At the r2SCAN+U level, Fe3O2(BO3) (space group P2/m) shows a shortest B–O bond length of 1.37 Å and a shortest Fe–O bond length of 1.96 Å.
At the r2SCAN+rVV10 level, ZnNiTe (space group R3m) shows a shortest Zn–Ni bond length of 2.38 Å and a shortest Ni–Te bond length of 2.50 Å.